Simulation summary

With DFT-HSE06, we obtain for LaMnSb<sub>3</sub> (Pbcm) a theoretical band gap of 0.00 eV.

With DFT-r2SCAN, we obtain for Y<sub>2</sub>RhSn (P2<sub>1</sub>/m) an absorption of a small sphere in water (400 to 700 nm) of 18 μm²/μm³ and an absorption of a small sphere in water (700 to 1350 nm) of 5.7 μm²/μm³.